First-principles data

revTPSS run on Sc2InY2N5(010) slab in Immm, orthorhombic, 9.3 Å thick layer finished: electron affinity = 2.85 eV